Simulation summary

We ran r²SCAN+D3(BJ) on Mo1 Nb2 Se8 W1 (Pm) and found that its density of states within about 0.4 eV of the Fermi level is 0.377 states/eV per atom. We ran LDA on Bi1 Pd2 Te1 (P-6m2) (under uniaxial strain of -1.2% in the [1-100] direction) and found that its density of states within about 0.2 eV of the Fermi level is 0.515 states/eV per atom and its mean Fermi velocity is 5.893 10⁵ m/s.